Calculated properties

Calculations on Nb2AlC in P63/mmc (on the lattice of Nb2SC) with DFT (PBEsol) yield a theoretical band gap of 0.00 eV. As measured, unstrained Nb2AlC (MAX phase, P63/mmc) has a band gap of 0 eV (a metal, no gap).

With r2SCAN meta-GGA, we obtain for TiTa3 in Cmmm (on the lattice of TiMo3) a theoretical band gap of 0.00 eV.